{"compound": "sphalerite-type CdTe", "system": "missing cadmium atom complexed with tellurium-site chlorine, charge -1, atom: Te with 3 Cd at 2.77 to 2.79 Å, 2.5 Å from the defect", "method": "HSE06 ΔSCF on r2SCAN geometries", "remark": "such values missed their lab check, which had only other elements", "Te 3d core-level shift relative to the perfect crystal [eV]": -0.76}